Computed values

Compound  Space group  Case  Functional  Calculated band gap [eV]  experiment
cubic TiPdGe  F-43m, cubic  -  HSE06 hybrid DFT  1.01  -
B4AsN3  P-43m  -  HSE06@PBE  1.59  -
cubic Laves phase ZrV₂  -  lattice parameters set to ZrMo₂ values  PBE+rVV10L  0.00  unstrained ZrV2 (Fd-3m): band gap 0 eV (a metal, no gap)
trigonal ZrSiC₂  P3m1, trigonal  +2.4% uniaxial deformation along [11-20], cell otherwise fixed  PW91  1.02  -
B1 RbCl  -  1 GPa  GW (G₀W₀@LDA)  7.98  RbCl (rocksalt, Fm-3m) at ambient pressure: band gap 8.2 eV (80 K, direct, Γ15(3/2)-Γ1 interband threshold, optical absorption)
rock-salt NbC  Fm-3m  -0.8% biaxial strain in the (111) plane  DFT (PBEsol)  0.00  unstrained NbC (NaCl type, Fm-3m): band gap 0 eV (a metal, no gap)
tetragonal TiIrAl₂  I-4m2, tetragonal  lattice parameters set to TiAgAl₂ values  DFT (PBEsol)  0.00  -
cubic CsAu  Pm-3m, cubic  -  PBEsol+D3(BJ)  0.58  optical gap 2.6 eV (CsCl type, 298 K)